Task: estimate the HSE06 result for the TaNb₂C₂(112̄0) surface in R3̄m, no. 166 (thickness t = 7.8 Å).
Answer: average DOS within approximately ±0.2 eV of the Fermi level 0.480 states/eV per atom

Q: What does optB88-vdW give for the RhCo₂Pt(100) surface in I4̄m2, no. 119 (thickness t = 3.7 Å)?
A: The average DOS within approximately ±0.2 eV of the Fermi level is 1.590 states/eV per atom, the spin polarization ratio near the Fermi energy is -61.05 % and the largest on-site spin moment is 1.983 Bohr magnetons.